DFT results

Within r²SCAN, As substituting for Sn in NiAuSnSb [P3m1] (1 in 9) is found to have a ΔE_sub of 0.37 eV.
Within HSE, P substituting for N in Hf4BN2 [Cmcm] (1 in 12) is found to have a ΔE_sub of 2.41 eV.